Simulation summary

Within r2SCAN+rVV10, polar o-Hf0.5Zr0.5O2 with 6.25% of the cations replaced by Ce ((111) film at -1% biaxial strain, one quasi-random Hf15Zr15Ce2O64 cell, single domain, axis 1 the long one and 3 along the polarization as counted from fluorite) (remark: not checked against measurements) is found to have a piezoelectric constant d33,f of a clamped film (along its normal) of -3.13 pm/V.

A Ga atom (bonded to 4 O; 3.81 Å from the defect) at interstitial H (charge -1; as H on metal; nearest metals Zn at 1.7 Å, In at 1.9 Å, Ga at 2.9 Å, In at 3.1 Å and Ga at 3.5 Å) in amorphous InGaZnO4 quenched at 270 K/ps was studied in HSE06 on r2SCAN geometries (remark: such values missed their lab check; a learned potential made the glass; usually not the lowest form at this charge; includes a lasting rearrangement of the glass), where its quadrupole coupling C_Q of ⁷¹Ga equals -18.5 MHz.

a fully strained (unrelaxed in-plane) epitaxial Ag layer on Zn(0001) (1 monolayer) was studied in r2SCAN+rVV10, where its work function equals 4.78 eV, its shortest distance from the first layer to substrate Zn equals 2.98 Å, its Bader charge per atom of the first layer equals -0.06 e, its magnitude of the top layer's Hirshfeld spin moment per atom equals 0.00 μB and its top layer's d-band centre relative to the Fermi level equals -4.86 eV.

Within HSE06 on r2SCAN geometries, the coherent twin boundary on (111) in ZnTe (space group F-43m) (a rotation twin, repeated every 36 Å) (remark: not checked against measurements) is found to have a calculated band gap without the fault of 2.238 eV.